Simulation summary

| Compound | Case | Theory | Remark | Result |
|---|---|---|---|---|
| atomic hydrogen adsorbed as a layer on Mo(110) | 1.12 nm² cell | optB88-vdW//rev-vdW-DF2 | - | average formation energy per adsorbed species at 15.2 per square nanometre, relative to H2 in the gas phase -0.62 eV; average formation energy per adsorbed species at 16.9 per square nanometre, relative to H2 in the gas phase -0.56 eV |
| Ti/TiN(100) adlayer system with atomic Ti on the mixed N/Ti termination | 1.07 nm² cell | rev-vdW-DF2 | not checked against measurements | ΔEf per adsorbate at 0.9 nm^-2 vs. Ti(s), mean 2.10 eV; ΔEf per adsorbate at 11.2 nm^-2 vs. Ti(s), mean 0.11 eV; ΔEf per adsorbate at 14.0 nm^-2 vs. Ti(s), mean 0.19 eV |
| an adlayer of atomic C on Sc/Si-terminated ScSi(010) (axes c < a < b) | 1.16 nm² cell | r2SCAN+rVV10//rev-vdW-DF2 | not checked against measurements; lies above a mixture of thinner and denser layers in rev-vdW-DF2 | ΔEf per adsorbate at 3.4 nm^-2 vs. CH4(g) and H2(g), mean 2.34 eV; ΔEf per adsorbate at 5.2 nm^-2 vs. CH4(g) and H2(g), mean 2.33 eV |
| an adlayer of atomic N on Si-terminated NiSi2(111) | 1.15 nm² cell | optB88-vdW//rev-vdW-DF2 | not checked against measurements; the surface itself rearranges; lies above a mixture of thinner and denser layers in rev-vdW-DF2; may be far too high, as forms that rebuild the surface were set aside | average formation energy per adsorbed species at 3.5 per square nanometre, relative to N2 in the gas phase -0.01 eV; average formation energy per adsorbed species at 7.8 per square nanometre, relative to N2 in the gas phase -0.30 eV |
| phosphorus adatom layer on the aluminum-terminated (001) surface of θ-CuAl2 | 1.46 nm² cell | r2SCAN+rVV10//rev-vdW-DF2 | not checked against measurements | ΔEf per adsorbate at 0.7 nm^-2 vs. PH3(g) and H2(g), mean -1.51 eV |
| adlayer of atomic Si on Si-terminated PtSi(011) (axes b < a < c) | 1.58 nm² cell | rev-vdW-DF2 | not checked against measurements; lies above a mixture of thinner and denser layers in rev-vdW-DF2 | ΔEf per adsorbate at 2.5 nm^-2 vs. SiH4(g) and H2(g), mean -0.13 eV; ΔEf per adsorbate at 5.1 nm^-2 vs. SiH4(g) and H2(g), mean -0.12 eV |
| SiCl on Si-terminated t-MoSi2(112) | 1.24 nm² cell | RPBE//rev-vdW-DF2 | not checked against measurements; the surface itself rearranges; may be far too high, as forms that rebuild the surface were set aside | average formation energy per adsorbate at a coverage of 4.8 nm⁻², relative to gas-phase SiH4, HCl and H2 -0.72 eV; average formation energy per adsorbate at a coverage of 6.5 nm⁻², relative to gas-phase SiH4, HCl and H2 -0.61 eV |
| acetylacetonate (acac) adlayer on Rh(211) | 1.78 nm² cell, acac: acetylacetonate | RPBE//rev-vdW-DF2 | not checked against measurements; a forced packing, past saturation | average formation energy per adsorbate at a coverage of 4.5 nm⁻², relative to gas-phase CH4, H2O and H2 7.61 eV |
| an adlayer of NH on Si-terminated C54-TiSi2(111) | 1.36 nm² cell | RPBE//rev-vdW-DF2 | not checked against measurements; the surface itself rearranges; lies above a mixture of thinner and denser layers in rev-vdW-DF2 | ΔEf per adsorbate at 8.8 nm^-2 vs. NH3(g) and H2(g), mean 0.01 eV |
| Me-amd adlayer on Ru(10-15) | 1.69 nm² cell, Me-amd: N,N'-dimethylacetamidinate | r2SCAN+rVV10//rev-vdW-DF2 | not checked against measurements | average formation energy per adsorbate at a coverage of 4.1 nm⁻², relative to gas-phase CH4, NH3 and H2 3.37 eV |
| adsorbed layer of O atoms on Al/Co-terminated CoAl(110) | 0.91 nm² cell | r2SCAN+rVV10//rev-vdW-DF2 | not checked against measurements; the surface itself rearranges; at best metastable in rev-vdW-DF2; the energy of spin polarization is rev-vdW-DF2's; the program warned about an electronic state; may be far too high, as forms that rebuild the surface were set aside; the slab's lower magnetic state isn't used | average formation energy per adsorbed species at 15.4 per square nanometre, relative to O2 in the gas phase -3.37 eV |
| adlayer of Cp on Al/Ir-terminated IrAl(110) | 1.02 nm² cell | optB88-vdW//rev-vdW-DF2 | not checked against measurements | ΔEf per adsorbate at 1.0 nm^-2 vs. CH4(g) and H2(g), mean 4.82 eV; ΔEf per adsorbate at 2.0 nm^-2 vs. CH4(g) and H2(g), mean 4.79 eV; ΔEf per adsorbate at 3.9 nm^-2 vs. CH4(g) and H2(g), mean 5.10 eV |